## tetragonal intermetallic Ta4Co5 [I4/mmm, #139]
r2SCAN meta-GGA results
volume: 13.5 Å³ per atom

## tetragonal scandium cobalt nickel germanide ScCoNiGe2 [I-4m2, #119]
PBEsol+DMFT results
largest lasting moment of a d shell in the paramagnet: 0.408 μB
largest instantaneous moment of a d shell: 1.416 μB
mass enhancement of the quasiparticles: 1.447